DFT results

When BaTa2O6 in Amm2 is calculated with DFT-r2SCAN, the ΔHf is -3.26 eV atom⁻¹.

When NaVO2(OH)2 in P212121 is calculated with DFT-r2SCAN, the calculated minimum direct band gap is 3.86 eV.

When KLuSnO4 in Pnma (gap: HSE06) is calculated with the Bethe-Salpeter equation (on r2SCAN's bands), the Eb^BSE (lowest singlet exciton) is 0.357 eV, the energy of the first bright exciton relative to the lowest singlet exciton is 57 meV and the energy of the first non-dark singlet exciton relative to the lowest singlet is 0.000 meV.

We ran DFT-PBE on polycrystalline Cu containing 0.225% Ti (grain size 30 nm, Σ5(310) boundaries) and found that its activation energy for host-metal diffusion in the solute-covered grain boundary is 1.37 eV and its seg. energy is -1.00 eV.

When Zr12P13Se11 in Pmm2 is calculated with DFT-r2SCAN, the V/N is 20.1 Å³/atom.

We ran DFT-r2SCAN on Sc6WO12 in R-3 and found that its self-trapped hole (STH) binding energy is 0.60 eV and its single-particle level of the hole polaron measured from the VBM is 1.91 eV.

When Ba2FeO4 in I4/mmm is calculated with r2SCAN+U, the V/N is 15.1 Å³/atom.

When SrYNi4 in F-43m is calculated with DFT-r2SCAN, the maximum local moment m_max is 0.07 Bohr magnetons, the saturation magnetization is 0.03 T and the absolute DOS spin polarization at EF is 18 %.

When LiAuO2 in C2/m is calculated with DD-r2SCANH with spin-orbit coupling, the calculated E_gap is 3.33 eV.

We ran r2SCAN+rVV10 on ordered AgI0.5Br0.5 in R-3m and found that its calculated E_gap is 1.23 eV.

We ran optB86b-vdW on NbTeSe4 in Cmc21 and found that its V/N is 26.1 Å³/atom.

We ran DFT-r2SCAN on K2ThH6 in P-62m and found that its net magnetic moment μ is 0.00 μB per atom.

When C in Al6Ga30N36 is calculated with VASP (HSE06 on PBE+U geometries), the level position in the gap, Et − E_VBM is 1.084 eV, the hole-capture barrier energy is 0.233 eV, the log10 hole capture coefficient is -7.26 cm³/s and the peak temperature in the DLTS spectrum is 494 K.

When a (105)-oriented KCu2S2 surface in I4/mmm is calculated with DFT-PBE, the γ_surf is 0.33 J/m².

When a (116)-oriented Cs2YbI2Br2 surface in I4/mmm is calculated with r2SCAN+rVV10 (remark: may be polar), the γ_surf is 0.36 J/m².

We ran r2SCAN+rVV10 on a (110)-oriented YSbS surface in I4/mmm (same orientation, cut at a different position) and found that its γ_surf is 0.66 J/m².

When the (111) surface of VZn3 in Pm-3m is calculated with DFT-PBE, the work function is 4.29 eV.

When PdAgAu in Imm2 is calculated with DFT-r2SCAN, the V/N is 16.5 Å³/atom.

When (Be, Te) co-doped GaAs–25% AlAs (10^18.6 cm⁻³ Be, 10^17.55 cm⁻³ Te) annealed at 400 °C after growth at 400 °C in 10^−1 bar of hydrogen at anion share 1 is calculated with HSE (33% exact exchange) defect energies in mass action (remark: in holes, at the solubility limit), the log10 of the maximum achievable doping in cm⁻³ is 16.23.

We ran DFT-r2SCAN on a (10-11)-oriented Ba2Rh3Pt surface in R-3m and found that its γ_surf is 0.92 J/m².

When BeCN2 in Cmc21 is calculated with r2SCAN+rVV10, the V/N is 7.5 Å³/atom.

We ran DFT-HSE06 on antimony oxychloride in P4/nmm and found that its calculated E_gap is 2.69 eV.

When BaAmO2 in R-3m is calculated with DFT-r2SCAN, the calculated E_gap is 0.00 eV.

We ran r2SCAN+rVV10 on TlHfSe2 in P3m1 and found that its ΔHf is -1.12 eV atom⁻¹.

We ran our DFT code (LDA) on NbN-gated GaN with a 12-monolayer nitride barrier (layer sequence 9×Al, 1×In, 2×Al) and In in channel monolayer 3 at strain ε = −1.5% (remark: planes in order from the GaN) and found that its sheet carrier concentration is 13.3 10¹²/cm², its minimum nitride-plane buckling is 0.57 Å, its depth of the channel electron gas is 5.60 Å and its energy splitting between quantized subbands is 1.10 eV.

We ran DFT-r2SCAN on Ca3Cu2Si2 in Immm and found that its crystal density is 3.15 g/cm³, its crystal binding energy relative to isolated atoms is 3.68 eV atom⁻¹ and its DOS at EF is 0.557 per eV per atom.

When RaBaO2 in R-3m is calculated with DFT-r2SCAN, the hydrogenic acceptor ionization energy EA is 18.78 meV, the effective acceptor Bohr radius aA is 5.6 Å, the ionisation energy of a hydrogen-like donor is 2.90 meV, the effective donor Bohr radius aD is 37.6 Å and the effective static dielectric constant seen by a point charge is 67.4.

When a (11-20)-oriented LiBaIr surface in P63/mmc is calculated with DFT-PBE, the γ_surf is 0.18 J/m².

We ran PBEsol interface lineup with HSE06 bulk band edges including spin-orbit coupling on the Sc3Si5/Si interface with 1/3 ML Al in plane 1 and a doping concentration of 3 × 10²⁰ cm⁻³ and found that its electron barrier height is 0.577 eV.

We ran DFT-r2SCAN on a (311)-oriented ScHfOs2 surface in Fm-3m and found that its γ_surf is 2.61 J/m².

When CaAlSi in P63/mmc is calculated with DFT-r2SCAN, the crystal density is 2.36 g/cm³, the energy relative to competing phases is 18 meV atom⁻¹, the crystal binding energy relative to isolated atoms is 3.88 eV atom⁻¹ and the DOS at EF is 0.34 per eV per atom.

We ran HSE06+D3 on aluminum monoxycarbide in I-42d and found that its ΔHf is -1.33 eV atom⁻¹.